PBEsol run on silver cadmium gallium sulfide AgCd2GaS4 (Pmn21, #31), ε_biax = -4.5% in the (001) plane, all other strains zero finished: electron effective mass m* = 0.14 mₑ